Computed values

formula & symmetry & theory & bulk modulus [GPa] & observed \\
\hline
CuIr3 & Cmmm, orthorhombic & SevenNet-l3i5 (machine-learned potential) & 289 & - \\
ordered Hf0.5Ti0.5Li & P4mm, tetragonal & MACE-MPA-0 (machine-learned potential) & 39 & - \\
Mg2CdZnO4 & P-42m, tetragonal & PBEsol+U & 120 & - \\
LaHg3Al & I4mm, tetragonal & PBEsol & 76 & - \\
Ga2Al2BN5 & Imm2, orthorhombic & MACE-MPA-0 (machine-learned potential) & 203 & - \\
CaCdF4 & P4/mmm, tetragonal & PET-OMAD-S (machine-learned potential) & 98 & - \\
BaMg2S3 & P-3m1, trigonal & PBEsol & 63 & - \\
V2Ag3 & I4/mmm, tetragonal & PBEsol & 155 & - \\
Ta6GeSi2 & P-62m, hexagonal & PET-OMat-S (machine-learned potential) & 198 & - \\
CaYPt2 & Amm2, orthorhombic & PBEsol & 89 & - \\
hcp Li & P63/mmc, hexagonal & PBEsol & 14 & Li (cubic, Im-3m): bulk modulus = 12.13 GPa (298 K) \\
Ca2PdO4 & Cmmm, orthorhombic & PBEsol & 103 & - \\
Hg3GeS4 & P1, triclinic & r²SCAN+D3(BJ) & 43 & - \\
Na2Mg2AsSb & P4mm, tetragonal & PET-MAD-S 1.6 (machine-learned potential) & 33 & - \\
WRhCu2 & P4/mmm, tetragonal & PET-MAD-S 1.6 (machine-learned potential) & 194 & - \\
Ge3TiO8 & Pmmm & r2SCAN & 245 & - \\
GaB3N3P & R3m, rhombohedral & PET-OMat-S (machine-learned potential) & 213 & - \\
Hf2Ta2C3N & Pmmm & PET-OMat-S (machine-learned potential) & 271 & - \\
LiMgBi & R-3m, rhombohedral & PET-OMat-S (machine-learned potential) & 28 & - \\
IrPt2Ag & Pmmm, orthorhombic & PET-OMat-S (machine-learned potential) & 202 & - \\
RbNaMg2P2 & P4mm, tetragonal & PBEsol & 25 & - \\
CuAgIn2S4 & I-4, tetragonal & PBEsol & 69 & - \\
Ge3HfO8 & C2/m, monoclinic & PET-OMAD-S (machine-learned potential) & 222 & - \\
Sr2AsBr & R-3m, rhombohedral & PET-OMAD-S (machine-learned potential) & 28 & - \\